DFT results

CuAl₂ (I4/mcm), randomly distributed substitutional Si on Al sites, 2.9 per 100 lattice sites, or 4% of the Al sites | PBEsol | root-mean-square displacement of the atoms from their lattice sites 0.04 Å | largest principal strain against the perfect crystal at equal volume (in any cell, uncertain by up to 2 points) 0.7 %
VSi₂ (P6₂22), anti-site disordering, long-range order parameter 0.76, where 1 is ordered and 0 random, begun with parallel moments | PBEsol | root-mean-square displacement of the atoms from their lattice sites 0.20 Å | largest principal strain against the perfect crystal at equal volume (in any cell, uncertain by up to 2 points) 1.1 %
Ta (Im-3m), randomly distributed substitutional Ti on Ta sites, 12.0 per 100 lattice sites | PBEsol | root-mean-square displacement of the atoms from their lattice sites 0.02 Å | largest principal strain against the perfect crystal at equal volume (in any cell, uncertain by up to 2 points) 0.4 %
Ir (Fm-3m), randomly distributed substitutional W on Ir sites, 5.8 per 100 lattice sites | PBEsol | root-mean-square displacement of the atoms from their lattice sites 0.03 Å | largest principal strain against the perfect crystal at equal volume (in any cell, uncertain by up to 2 points) 0.1 %
Al (Fm-3m), randomly distributed substitutional F on Al sites, 5.8 per 100 lattice sites | PBEsol (remark: many defects may have changed form on relaxing) | root-mean-square displacement of the atoms from their lattice sites 0.39 Å | largest principal strain against the perfect crystal at equal volume (in any cell, uncertain by up to 2 points) 1.1 %